Calculations on silicon (Si) (Fd-3m, #227) (uniaxial tension along [100] superimposed on a constant hydrostatic pressure of 8 GPa, other stress components relaxed, stress and strain relative to the hydrostatic state) with r²SCAN (remark: past the first instability in r2SCAN) yield a minimum eigenvalue of the acoustic tensor at 22.5% tensile strain of -5.4 GPa.

With r²SCAN, we obtain for Rh (Fm-3m) (in biaxial tension in (100), equal strains in the plane, free along its normal) (remark: run without spin, though a magnetic state lies lower at the highest stress) a stiffness of the softest long-wavelength acoustic mode at 4% biaxial strain of 91.9 GPa and a stiffness of the softest long-wavelength acoustic mode at 6% biaxial strain of 62.5 GPa.

With r²SCAN, we obtain for copper (Cu) (Fm-3m, #225) (sheared along [11-2] on (111) with all other stress components relaxed to a constant 2 GPa hydrostatic tension, stress and strain in excess of their hydrostatic values) a stiffness of the softest long-wavelength acoustic mode at a shear strain of 10.5% of 12.2 GPa.